compound & space group & case & method & remark & result \\
\hline
antifluorite dimagnesium silicide(110) slab & - & 6.7 Å slab & DFT-PBEsol & doubtful: it includes the strain energy of another functional's geometry & surface energy 0.95 J/m2 \\
diamond-cubic Ge & Fd-3m & (001) surface, 8.5 Å film, hydrogen-capped & DFT-PBEsol & - & distance between the film's outermost nuclei other than H 7.003 Å; shortest distance between two atoms other than H 2.441 Å \\
Ruddlesden-Popper MnSr2O4(001) slab & - & 18.8 Å slab & DFT-PBE & not the ground state & mean distance to the nearest neighbour 2.108 Å; distance between the film's outermost nuclei 16.45 Å; shortest distance between two atoms 1.918 Å \\
orthorhombic tin(II) oxide & Pmn2_1 & 2D sheet, 2-layer & DFT (LDA) & doubtful & hole mass (harmonic mean over directions) 3.140 m_e \\
triclinic Sn2Cd2GeO8 & P-1 & Cr substitutional on Sn (CrSn), 1 out of 4 & WC & - & net spin moment of the cell 1.969 μB; largest spin moment on one atom 1.913 μB \\
tetragonal AlCoAg(100) slab & I4mm & 7.2 Å slab & DFT-PBE & - & density of states within about 0.2 eV of the Fermi level 0.990 states/eV per atom \\
CuPt-ordered Ga0.5Al0.5As(11-20) slab & R3m & 6.1 Å slab & PBE+D3(BJ) & - & electron affinity 4.84 eV \\
YSc4N5 & I4/m & - & PET-MAD-S 1.6 (machine-learned potential) & - & lowest optical phonon at the zone centre (negative if imaginary) 205.9 cm⁻¹ \\
Mo2S2SeTe & Pm & sheet, 2 layers & PBE+D3(BJ) & doubtful & ionization potential 4.34 eV \\
delafossite CoPtO2(11-20) slab & - & 7.0 Å slab & r2SCAN+rVV10 & - & density of states within about 0.2 eV of the Fermi level 0.393 states/eV per atom \\
beta-ZrSi & Cmcm & (001) surface, 13.2 Å film & DFT-PBE & - & density of states within about 0.2 eV of the Fermi level 0.366 states/eV per atom \\
monoclinic Al2GaAs2P & Cm & - & MACE-MPA-0+D3(BJ) (machine-learned potential) & - & volume 21.9 Å³/atom \\
monoclinic ordered InSe0.75S0.25 & C2/m & 2D sheet, thickness 1 layer & HSE06@PBE & doubtful & ionization potential 6.53 eV \\
triclinic ordered Si0.5Ge1.5N2O & P1 & neutral N monovacancy (VN) (site 1 of 4), supercell of 30 atoms & HSE06@PBE & - & calculated widest gap near the Fermi level 1.939 eV; largest spin moment on one atom 0.166 μB \\
orthorhombic InAu3 & Pmmn & - & LDA (VWN) & - & density of states within about 0.2 eV of the Fermi level 0.316 states/eV per atom \\
tetragonal ordered Sn0.5Ge0.5Se2 & I-4 & In substitutional on Sn (InSn), 1 out of 5 & MS2 & - & net spin moment of the cell 0.929 μB; largest spin moment on one atom 0.083 μB \\
In2GaPAs2 & Imm2 & Cd substituting for In (next to 4 As), 1 in 10 & DFT-PBE & doubtful & net spin moment of the cell 0.223 μB; largest spin moment on one atom 0.021 μB \\
monoclinic ordered SnS1.25Te0.25Se0.5 & Cm & - & MACE-MPA-0 (machine-learned potential) & - & shear modulus (Hill average) 21.10 GPa; Young's modulus (Hill average) 52.41 GPa; highest zone-centre vibration of the computed cell 289.4 cm⁻¹; energy of mixing from Sn4S5Se3 and Sn4S5Te3 in the R3m structure 2.624 meV/atom; Poisson's ratio (Hill average) 0.242; longitudinal speed of sound in a polycrystal 3.577 km/s \\
monoclinic MnBa2O3 & C2/c & - & DFT (LDA) & not the ground state & magnetic moment 0.83 μB/atom \\
CuSnO2 & P4mm & - & PBE+D3(BJ) & - & formation energy -0.82 eV/atom \\
monoclinic ZnHg2Te3 & C2 & - & DFT-r2SCAN & - & lattice constant a 7.396 Å; lattice constant b 4.869 Å; lattice constant c 10.33 Å \\
tantalum disulphide & - & Se substitutional on S (SeS) in a sheet, 1 out of 24 & DFT-PBEsol & - & substitution energy 0.43 eV \\
GaAlPSb & P3m1 & (11-20) surface, 4.1 Å film & DFT-PBE & - & electron affinity 3.65 eV \\
monoclinic WSSe & Cm & 2D sheet, 2-layer & r2SCAN+D3(BJ) & - & electron affinity 3.73 eV \\